TiO2 anatase, (001) film strained 50% of the way to the lattice of SrVO3, space group I41/amd, the ideal anatase cell's axes a ≤ b by r2SCAN+rVV10 (remark: not checked against measurements) → lattice constant a 3.797 Å, cell parameter along the b axis 3.797 Å, lattice parameter c 9.449 Å, formula-unit volume 34.05 Å3
zinc blende Al0.75Sc0.25N with Zn on 12.5% of the cation sites and compensating vacancies on 4.17% of the N sites, stress-free, one quasi-random Al30Sc12Zn6N46 cell by DFT (r2SCAN) (remark: not checked against measurements) → a 4.533 Å
ordered Mg0.75Hg0.25 (space group R32, #155) by DFT (r2SCAN) → a_hex 8.257 Å, lattice parameter c (hexagonal setting) 26.306 Å
perovskite SrTiO3 with 1 La for Sr and 1 N for O in 4 formula units, lowest arrangement found, stress-free, space group P1, pseudocubic axes a ≤ b ≤ c by r2SCAN+rVV10 (remark: not checked against measurements) → lattice constant a 3.882 Å, cell parameter along the b axis 3.887 Å, lattice parameter c 3.953 Å, formula-unit volume 59.64 Å3, average inter-octahedral bond angle at the shared anions 167.6 degrees, maximum lattice angle deviation from 90° 0.2 degrees
rutile TiO2 supercell (16 formula units) containing 1 oxygen vacancy and 2 Al substituting for Ti, most stable configuration found, (101)-oriented film at 50% of the strain needed to lattice-match MoO2, P1 symmetry, axes of the ideal rutile cell by r2SCAN+rVV10 (remark: not checked against measurements; the rutile cell can't hold a distortion that may lower it; for one orientation of the dopants) → lattice constant a 4.589 Å, cell parameter along the b axis 4.708 Å, lattice parameter c 2.925 Å, formula-unit volume 31.58 Å3, maximum lattice angle deviation from 90° 1.6 degrees
In-doped zinc-blende GaN (4.17% of cations replaced), fully relaxed Ga46In2N48 supercell, one special quasi-random structure by DFT (LDA) (remark: not checked against measurements) → a 4.477 Å
anatase TiO2 with 1 Si for Ti in 8 formula units, (001) film at +2% biaxial strain, space group P-42m, the ideal anatase cell's axes a ≤ b by DFT (LDA) (remark: not checked against measurements) → lattice constant a 3.775 Å, cell parameter along the b axis 3.775 Å, lattice parameter c 9.162 Å, formula-unit volume 32.64 Å3
GaN (space group P63mc), wurtzite structure, under a constant hydrostatic tension of 2 GPa by DFT (r2SCAN) → lattice constant a 3.199 Å, lattice parameter c 5.210 Å
(10-10)-plane 180° domain wall of wz-Al0.833Zn0.083Ti0.083N, zigzag-type IDB*, one random solid-solution snapshot, N = 216 sites by r2SCAN+rVV10 → a (single domain) 3.136 Å, cell length c (monodomain) 4.990 Å
calcium- and silicon-codoped wurtzite GaN, with 4.17% and 4.17% of cation sites occupied, respectively, fully relaxed Ga44Ca2Si2N48 supercell, one special quasi-random structure by hybrid DFT (HSE06) (remark: not checked against measurements) → a 3.197 Å, lattice constant c 5.191 Å
cubic Laves phase Al2Lu (space group Fd-3m) by DFT (r2SCAN) → lattice constant a 7.704 Å [measured: a = 7.742 Å (Cu2Mg type)]
perovskite SrHfO3 with 2 Ca for Sr in 8 formula units, one quasi-random cell, stress-free, space group P21/m, pseudocubic axes a ≤ b ≤ c by DFT-PBEsol (remark: not checked against measurements) → lattice constant a 4.043 Å, cell parameter along the b axis 4.045 Å, lattice parameter c 4.059 Å, formula-unit volume 66.37 Å3, average inter-octahedral bond angle at the shared anions 153.5 degrees, maximum lattice angle deviation from 90° 0.8 degrees